Simulation summary

With r²SCAN+rVV10, we obtain for the etch step (*O)ZrF3 + H2O(g) → *OH + ZrF3(OH)(g) (H2O breaking the last Zr-O back bond; once the site has reacted with 2 HF; Zr in place of the reacting Si atom; the site also has a dative bond to *OH) on α-cristobalite SiO<sub>2</sub>(101) at a single-silanol coverage of 4.9 groups/nm² (1.63 nm² cell) (remark: not checked against measurements) an energy of adsorption before reaction (negative = favourable) of -0.97 eV, a ΔE<sub>rxn</sub> with reactants and products at infinite separation of 1.43 eV, a ΔE<sub>rxn</sub> (separated reactants → separated products, best site found) of 1.31 eV, an energy of the adsorbed products relative to the separated reactants of -0.35 eV and an E<sub>des</sub> of the gaseous product of 1.77 eV.